Formula & Case & Functional & Shortest adsorbate–surface N–Re distance [Å] \\
\hline
atomic nitrogen on the bare Re(0001) surface & areal density of adsorbates: 0.95 nm⁻² & RPBE & 1.97 \\